The reaction Al* + 3 F* + PMe3(g) → AlF3(PMe3)(g) at the added Al atom (originally bonded to 5 F) on α-AlF3(01-12) with one added AlF3 unit (1.92 nm² cell) was studied in HSE06-D3(BJ)//r²SCAN+rVV10 (remark: not checked against measurements), where its energy change of the overall reaction per etched atom equals 1.52 eV. The reaction Sn* + 4 F* + 4 HCl(g) → Sn vacancy + SnCl4(g) + 4 HF(g) at a top Sn atom (originally bonded to 6 F) on SnF4(001) surface (1.65 nm^2 surface supercell) was studied in rev-vdW-DF2//r²SCAN+rVV10 (remark: r2SCAN+rVV10 missed its lab check on which materials etch), where its energy change of the overall reaction per etched atom equals 1.80 eV. The reaction La* + 3 F* + SiH4(g) → La vacancy + LaHF2(g) + SiH3F(g) at a top La atom (originally bonded to 9 F) on LaF3(0001) surface (1.33 nm^2 surface supercell) was studied in ωB97M-V//r²SCAN+rVV10 (remark: r2SCAN+rVV10 missed its lab check on which materials etch), where its energy change of the overall reaction per etched atom equals 7.80 eV. The reaction Co* + 2 Cl* + 2 CH3OH(g) → Co vacancy + Co(OCH3)2(g) + 2 HCl(g) at a top Co atom (originally bonded to 5 Cl) on CoCl2(10-14) (1.49 nm² cell) was studied in r²SCAN+rVV10 (remark: this method missed its lab check on which materials etch), where its energy change of the overall reaction per etched atom equals 4.29 eV. Within RPBE//r²SCAN+rVV10, the reaction Zr* + 4 F* + HNMe2(g) → Zr vacancy + ZrF3(NMe2)(g) + HF(g) at a top Zr atom (originally bonded to 6 F) on β-ZrF4(100) slab (1.54 nm^2 surface supercell) (remark: r2SCAN+rVV10 missed its lab check on which materials etch) is found to have an energy change of the overall reaction per etched atom of 1.85 eV. The reaction Al* + 3 F* + H(Me2amd)(g) → Al vacancy + AlF2(Me2amd)(g) + HF(g) (Me2amd = N,N'-dimethylacetamidinate) at a top Al atom (originally bonded to 3 F and 3 O) on fluorinated α-Al2O3 (0001) surface with an F coverage of 10.2 nm⁻² (on a reconstructed surface, cell area 1.37 nm²) was studied in HSE06-D3(BJ)//r²SCAN+rVV10 (remark: r2SCAN+rVV10 missed its lab check on which materials etch; the starting site has a lower form; the surface has many rebuilt forms, and lower ones may exist), where its energy change of the overall reaction per etched atom equals 4.06 eV. Within r²SCAN+rVV10, the etch reaction HfF4(s) + TMEDA(g) → HfF4(TMEDA)(g) (TMEDA = tetramethylethylenediamine) of bulk solid phase of HfF4 (C2/c) is found to have an energy change of the overall reaction per etched atom of 0.56 eV. The reaction Zr* + 4 F* + 4 Al(CH3)3(g) → Zr vacancy + Zr(CH3)4(g) + 4 AlF(CH3)2(g) at a top Zr atom (originally bonded to 6 F) on β-ZrF4(100) slab (1.54 nm^2 surface supercell) was studied in r²SCAN+rVV10 (remark: this method missed its lab check on which materials etch), where its energy change of the overall reaction per etched atom equals 4.78 eV. Within rev-vdW-DF2//r²SCAN+rVV10, the reaction La* + 3 Cl* + PMe3(g) → La vacancy + LaCl3(PMe3)(g) at a top La atom (originally bonded to 8 Cl) on LaCl3(10-10) surface (1.96 nm^2 surface supercell) (remark: not checked against measurements) is found to have an energy change of the overall reaction per etched atom of 3.31 eV. The reaction Li* + F* + C2H6(g) → Li vacancy + Li(C2H5)(g) + HF(g) at a top Li atom (originally bonded to 5 F) on LiF(100) surface (1.18 nm^2 surface supercell) was studied in RPBE//r²SCAN+rVV10 (remark: r2SCAN+rVV10 missed its lab check on which materials etch), where its energy change of the overall reaction per etched atom equals 6.00 eV. The etch reaction ZnO(s) + 2 HCOOH(g) → Zn(HCOO)2(g) + H2O(g) of bulk solid phase of ZnO (P63mc) was studied in RPBE//r²SCAN+rVV10 (remark: only r2SCAN+rVV10 has a lab check's verdict), where its energy change of the overall reaction per etched atom equals 0.20 eV. The etch reaction 1/2 La2O3(s) + 3 Hhfac(g) → La(hfac)3(g) + 1.5 H2O(g) of bulk solid phase of La2O3 (P-3m1) was studied in ωB97M-V//r²SCAN+rVV10 (remark: only r2SCAN+rVV10 has a lab check's verdict), where its energy change of the overall reaction per etched atom equals -0.93 eV. Within ωB97M-V//r²SCAN+rVV10, the reaction Zr* + 4 F* + 2 Hhfac(g) → Zr vacancy + ZrF2(hfac)2(g) + 2 HF(g) at a top Zr atom (originally bonded to already come out onto the surface, 6.4 Å from its site, and has 6 F) on F-terminated m-ZrO2(-111) (18.0 F nm⁻²) (on a reconstructed surface, cell area 1.33 nm²) (remark: r2SCAN+rVV10 missed its lab check on which materials etch; the surface has many rebuilt forms, and lower ones may exist; the surface is metastable, as it has a lower form) is found to have an energy change of the overall reaction per etched atom of 2.02 eV. Within ωB97M-V//r²SCAN+rVV10, the etch reaction ZnCl2(s) + TMEDA(g) → ZnCl2(TMEDA)(g) (TMEDA = tetramethylethylenediamine) of bulk solid phase of ZnCl2 (Pna21) (remark: only r2SCAN+rVV10 has a lab check's verdict) is found to have an energy change of the overall reaction per etched atom of -0.37 eV. Within RPBE//r²SCAN+rVV10, the reaction Al* + 3 F* + 2 PMe3(g) → Al vacancy + AlF3(PMe3)2(g) at a top Al atom (originally bonded to 4 F and 2 O) on amorphous AlOF (on a reconstructed surface, cell area 1.39 nm²) (remark: not checked against measurements; one site of one small amorphous model) is found to have an energy change of the overall reaction per etched atom of 1.44 eV. Within rev-vdW-DF2//r²SCAN+rVV10, the reaction Cu* + 2 Hhfac(g) → Cu(hfac)2(g) + H2(g) at the added Cu atom (originally bonded to 3 Cu) on adatom-bearing Cu(111) (1.37 nm^2 surface supercell) (remark: not checked against measurements) is found to have an energy change of the overall reaction per etched atom of 0.22 eV. The etch reaction ScF3(s) + 3 HCl(g) → ScCl3(g) + 3 HF(g) of bulk solid phase of ScF3 (Pm-3m) was studied in rev-vdW-DF2//r²SCAN+rVV10 (remark: only r2SCAN+rVV10 has a lab check's verdict), where its energy change of the overall reaction per etched atom equals 3.79 eV. Within r²SCAN+rVV10, the reaction Ru* + 2 HCl(g) + 2 CO(g) → RuCl2(CO)2(g) + H2(g) at the added Ru atom (originally bonded to 3 Ru) on adatom-bearing Ru(0001) (1.57 nm^2 surface supercell) (remark: not checked against measurements) is found to have an energy change of the overall reaction per etched atom of -2.56 eV. The etch reaction 1/2 In2O3(s) + 3 HCl(g) + 2 N2H4(g) → InCl3(N2H4)2(g) + 1.5 H2O(g) of bulk solid phase of In2O3 (Ia-3) was studied in r²SCAN+rVV10, where its energy change of the overall reaction per etched atom equals -2.62 eV. Within RPBE//r²SCAN+rVV10, the etch reaction CuCl2(s) + 2 HI(g) → CuI2(g) + 2 HCl(g) of bulk CuCl2 (C2/m) (remark: only r2SCAN+rVV10 has a lab check's verdict) is found to have an energy change of the overall reaction per etched atom of -0.33 eV. The reaction Mg* + 2 Cl* + 2 HNMe2(g) → Mg vacancy + Mg(NMe2)2(g) + 2 HCl(g) at a top Mg atom (originally bonded to 5 Cl) on MgCl2(10-14) surface (1.56 nm^2 surface supercell) was studied in HSE06-D3(BJ)//r²SCAN+rVV10 (remark: r2SCAN+rVV10 missed its lab check on which materials etch), where its energy change of the overall reaction per etched atom equals 6.78 eV. Within RPBE//r²SCAN+rVV10, the etch reaction Ir(s) + 2 HCl(g) + 2 CO(g) → IrCl2(CO)2(g) + H2(g) of bulk Ir (Fm-3m) (remark: only r2SCAN+rVV10 has a lab check's verdict; a structure isn't fully relaxed) is found to have an energy change of the overall reaction per etched atom of -0.55 eV. Within ωB97M-V//r²SCAN+rVV10, the reaction Hf* + 4 F* + 2 Hacac(g) → Hf vacancy + HfF2(acac)2(g) + 2 HF(g) at a top Hf atom (originally bonded to 5 F and 1 O) on amorphous HfO2 with 6.7×10¹⁴ F atoms/cm² (1.19 nm^2 surface supercell) (remark: r2SCAN+rVV10 missed its lab check on which materials etch; one patch of a glass that a learned potential made; the surface is metastable, as it has a lower form) is found to have an energy change of the overall reaction per etched atom of 3.73 eV. The etch reaction InF3(s) + 2 CH3OH(g) → InF(OCH3)2(g) + 2 HF(g) of bulk solid phase of InF3 (R-3c) was studied in r²SCAN+rVV10, where its energy change of the overall reaction per etched atom equals 4.28 eV.